DFT results

Task: estimate the HSE result for Sr2BiTaO6 (space group C2/m).
Answer: calculated band gap Eg 3.42 eV